- amorphous-phase In2O3, In atom (bonded to 6 O at 2.05 to 2.47 Å), defect-free, quenched sample 1: DFT (r2SCAN) (remark: such values missed their lab check, which had only other elements; a learned potential made the glass) ¹¹⁵In nuclear quadrupole coupling constant (C_Q) 208 MHz, electric field gradient asymmetry parameter 0.39
- Cu(acac)2 adsorbed on bare Cu(111), coverage 0.67 per nm², intact: rev-vdW-DF2 (remark: the same calculation in r2SCAN+rVV10 missed its lab check) ΔE_ads (negative means binding) -1.49 eV
- interstitial B at the Σ9 (221)[1-10] symmetric tilt grain boundary in fluorite CoSi2, 0.79 solute atoms per nm²: DFT-PBEsol (remark: not checked against measurements) E_seg at the most stable site vs. the same site type in bulk CoSi2 (negative if bound) -1.31 eV
- gas-phase reaction Zn(OEt)2 → Zn(OH)(OEt) + C2H4: ωB97M(2)//PBE0-D3(BJ) (remark: not checked against measurements) reaction enthalpy change, ΔH_rxn (298 K) 50.9 kJ/mol
- hafnium zirconate (HfZrO4) (space group Pc), defect pair of an interstitial H atom and an interstitial H atom, an ordered alloy, in its lowest form at each charge: DFT (r2SCAN) (remark: the pair may not be bound; not checked against measurements) (2+/0) transition level above the valence band 2.96 eV, pressure derivative of the (+2/0) level position above the valence-band maximum 4 meV/GPa, pressure coefficient of the depth of the (+2/0) charge transition level below the conduction band edge 9 meV/GPa
- gas-phase reaction Cd(OEt)2 → Cd(OH)(OEt) + C2H4: transition-state theory on ωB97M-V//PBE0-D3(BJ) (remark: not checked against measurements) log10 k_uni (s⁻¹) in the high-pressure limit at 200 °C -13.3, log10 k_uni (s⁻¹) in the high-pressure limit at 300 °C -8.5, log10 k_uni (s⁻¹) in the high-pressure limit at 400 °C -5.2
- the aqueous cleavage of the Si-H bond of SiH2(SiH3)-H (a cluster model of silicon) by OH⁻, 3 further explicit waters, etchant at 1 mol/L, associative path: DLPNO-CCSD(T)/CBS//B3LYP-D4 plus ωB97M-V/SMD solvation (remark: this method missed its lab check) Gibbs free energy of the reactant complex relative to the separated reactants at 25 °C 30.0 kJ/mol, free energy of the Si–O bond-forming transition state TS1 relative to the isolated reactants at 25 °C 55.3 kJ/mol, free energy of intermediate 1 (adduct) at 25 °C with respect to the separated reactants 42.1 kJ/mol, relative free energy of TS2 at 25 °C (Si-H cleavage, separated reactants taken as zero) 73.8 kJ/mol, second-intermediate free energy referenced to the free reactants (bond broken, entering group bonded to the centre, 25 °C) 59.3 kJ/mol, ΔG_PC relative to isolated reactants (T = 25 °C) -62.6 kJ/mol
- SiHF3 adsorbed on Si-terminated NiSi2(111): optB88-vdW//rev-vdW-DF2 (remark: the same calculation in rev-vdW-DF2 missed its lab check) binding energy to the surface (negative if bound) -0.27 eV, ΔE_form with HF, SiH4 and H2 gases as the energy reference -4.33 eV
- otherwise H-terminated Si(001)-(2×1), reaction SnH4(g) → SnH3* + H* (dissociative adsorption; SnH3 goes to the Ge atom and H to the Si atom) at the two atoms of one dimer (bare Si and bare Ge), 2.36 nm² cell: r²SCAN+rVV10 (remark: not checked against measurements) precursor-state adsorption energy before reaction (negative = bound) -0.65 eV, reaction energy relative to the separated reactants -2.50 eV
- diamond cubic elemental silicon, defect pair of an interstitial H atom and an interstitial N atom, charge 0, atom: N with 1 H at 1.02 Å and 2 Si at 1.70 to 1.71 Å, part of the defect: r²SCAN ΔSCF (remark: such values missed their lab check; one k-point can split like atoms by about 0.3 eV; r2SCAN's shift here is over 25% off that measured for like bonds) N 1s core-level shift with respect to N_Si in the -1 charge state 0.03 eV, initial-state contribution to the N 1s core-level shift relative to substitutional N on the Si site in charge state -1 -0.67 eV, final-state contribution to the N 1s core-level shift relative to N on the Si site in charge state -1 0.70 eV
- HfCu2P2 (space group P-3m1), r2SCAN structure: r²SCAN + Boltzmann transport with a constant relaxation time (remark: this method missed its lab check on Hall coefficients for a constant mean free path; the mean Hall coefficient's sign depends on the scattering that is assumed) low-field Hall coefficient R_0 for H ∥ a at T = 295 K -3.91 ×10⁻¹⁰ m³/C, R_H (ordinary, B → 0, B ∥ c, T = 295 K, negative if electron-like) 25.2 ×10⁻¹⁰ m³/C, directional mean of the ordinary Hall coefficient for ω_cτ ≪ 1 at 295 K (R_H < 0 for electrons) 5.80 ×10⁻¹⁰ m³/C
- an isolated pair of neutral Cd and Ir atoms, lowest electronic state found, relative to the separate atoms: scalar-relativistic Hartree-Fock (remark: not checked against measurements; lacks spin-orbit coupling, which matters here) interatomic potential energy U(r) at r = 1.1 Å 184.9 eV, interatomic potential energy U(r) at r = 1.2 Å 121.3 eV, interatomic potential energy U(r) at r = 1.3 Å 80.68 eV, interatomic potential energy U(r) at r = 1.4 Å 54.05 eV, interatomic potential energy U(r) at r = 1.5 Å 36.54 eV, interatomic potential energy U(r) at r = 1.6 Å 25.04 eV
- gaseous SiFCl, name: chlorofluorosilylene: ωB97M-V//ωB97X-D3(BJ) 2S+1 (ground state) 1
- clean W(110) surface, reaction ethanedithiol → S* + C2H4* + S* + H* + H* (in which further bonds part too; ethanedithiol = 1,2-ethanedithiol), 1.13 nm² cell: rev-vdW-DF2//r²SCAN+rVV10 (remark: r2SCAN+rVV10 missed its lab check on barriers; other bonds change too; the saddle covers only part of the step; the saddle may be that of another motion) transition-state energy relative to the adsorbed state 0.28 eV, saddle-point energy relative to the isolated reactants -2.45 eV
- single W adatom on chlorinated monoclinic HfO2(-111), with 2.3 terminal Cl and 6.9 bridging Cl per nm², including any reaction with the surface: HSE06+D3(BJ)//r²SCAN+rVV10 (remark: the same calculation in r2SCAN+rVV10 missed its lab check; may include a change of the surface itself; it reacts with the surface, and a lower structure may well be missing) adsorption energy relative to the isolated gas-phase atom (positive = exothermic) 3.46 eV
- Mo(110) with 0.9 Br per nm² on its terrace, etch step *Mo + *Br → MoBr(g) (the Mo is an adatom, and takes Br from the terrace), 1.12 nm² cell: r²SCAN+rVV10 Bader atomic charge of the reacting bromine atom in the transition-state structure -0.58 e
- Ti_3/α-cristobalite SiO2(101) with 4.9 single Si–OH groups per nm², unreacted with the surface: rev-vdW-DF2 (remark: the same calculation in r2SCAN+rVV10 missed its lab check; may include a change of the surface itself; rests on an intact structure that is metastable against reacting with the surface; the flat form isn't level) energy of the heaped or upright form less the flat-lying form 0.79 eV
- NO adlayer on the Si-terminated Mo3Si(110) surface, 1.35 nm² cell: RPBE//rev-vdW-DF2 (remark: not checked against measurements; at best metastable in rev-vdW-DF2; a forced packing, past saturation; lies above a mixture of thinner and denser layers in rev-vdW-DF2; a structure isn't fully relaxed) adsorption energy per adsorbate averaged over the adlayer, 14.8 per square nanometre, negative if bound -0.75 eV
- gaseous InMe(NH3), name: ammine(methyl)indium: ωB97M-V without VV10//ωB97X-D3(BJ) μ 3.49 D
- hafnium orthosilicate (HfSiO4) (space group I41/amd), missing Si atom, charge 0, spin 1, about C1 symmetry, nucleus: Hf with 8 O at 1.97 to 2.36 Å, 4.19 Å from the atom with the most spin: DD-PBE0 on HSE06 geometries (remark: a lower, rearranged state exists; the state is in doubt; the isotropic part lacks core polarization) isotropic hyperfine coupling constant of ¹⁷⁷Hf 5.96 MHz, ¹⁷⁷Hf anisotropic hyperfine parameter b (A∥ = a + 2b) 0.61 MHz
- short-circuited CoSi2(001)/Hf0.5Zr0.5O2(001)/CoSi2(001) capacitor with a ferroelectric Pca2_1 film and Si-terminated electrodes, 16 cation planes thick, ordered alloy, fluorite-type CoSi2 strained to fit the film, abrupt single-domain model, polarization counted from cubic fluorite: TASK on r²SCAN+rVV10 geometries (remark: the same calculation in r2SCAN+rVV10 missed its lab check; the electrode is strained by up to 5.1%; includes any change in the interface's bonding) change in electron barrier height on polarisation reversal (pointing away from the electrode minus towards it) -0.01 eV
- Si in place of one Al atom 4.2 Å below the Al/Ru-terminated RuAl(110) surface: BEEF-vdW on rescaled rev-vdW-DF2 geometries (remark: the same calculation in rev-vdW-DF2 missed its lab check on pure metals) Si_Al defect formation energy with chemical potentials from solid Si and solid Al -0.33 eV
- first transition state in the aqueous cleavage of the Si-Si bond of Si(OH)3-SiH3 (a cluster model of silicon) by acid hydrolysis with H3O⁺, 3 further explicit waters, etchant at 1 mol/L, associative path; at this point: Si-O forms and H transfer: B3LYP-D4/C-PCM Si–Si distance to the leaving group 2.340 angstrom, magnitude of the imaginary frequency ν‡ 67 cm^-1, silicon–oxygen separation along the forming bond 2.203 angstrom, entering group–reaction centre–leaving group angle 84 degrees
- gas-phase dissociation AlH(NMe2)⁺ → Al(NMe2)⁺ + H: ωB97M-V//ωB97X-D3(BJ) (remark: not checked against measurements) 0 K dissociation energy 2.80 eV